Computed values

According to r²SCAN, intermetallic TaRuAl (space group I4mm, no. 107) has a phonon-limited in-plane resistivity ρ_ab at 300 K of 35.95 μΩ·cm, a phonon contribution to the c-axis resistivity at 300 K of 20.33 μΩ·cm, an electron-phonon coupling constant λ of 0.204 and an electronic mean free path at T = 300 K of 9.305 nm.
According to PET-OMAD-S (machine-learned potential), barium tungsten arsenide (BaWAs3) (space group C2/m, no. 12) has a bulk modulus K of 43 GPa.